Calculated properties

HfGeO4 in P-4m2, on the lattice of HfTiO4
functional: r²SCANh
calculated bandgap energy: 2.10 eV

tetragonal La-In-Bi compound LaInBi in I4₁md
functional: r²SCAN+rVV10
DOS within ~0.2 eV of EF: 0.441 states/eV per atom